Calculated properties

With r2SCAN on PBEsol geometries, we obtain for random substitution of silicon by carbon in CoSi (space group P213, no. 198) (3.1 defects per 100 lattice sites, i.e. 6% of the Si sublattice) a rough share of the projected density of states at the Fermi level (on Co) of 96 %, a rough share of the projected density of states at the Fermi level (on Si) of 3 % and a rough share of the projected density of states at the Fermi level (on C) of 0.0 %.
With r2SCAN+rVV10//rev-vdW-DF2, we obtain for the dissociation of CNH2* into CNH* and H* on N-terminated ε-TaN(10-11) (remark: the same calculation in rev-vdW-DF2 missed its lab check) an activation barrier from the adsorbed reactant of 1.12 eV.
With ωB97X-D3(BJ), we obtain for the vapor-phase conversion of RhCl3 into RhHCl3I via HI oxidative addition (remark: a species has a lower, rearranged form) a Hirshfeld charge on the Rh in the product of 0.37 e.
With PBEsol ΔSCF on r2SCAN+rVV10 geometries, we obtain for an O atom (bonded to C and Si, and to Zn of the surface) of intact adsorbed Si(OEt)4 on bare amorphous InGaZnO4 (coverage 0.86 per nm²) (remark: not checked against measurements; one small patch, and a learned potential made the glass; at best metastable, as a reacted form is lower) a core-level O 1s binding-energy shift (relative to O bonded to C and Si in gaseous Si(OEt)4) of 0.59 eV.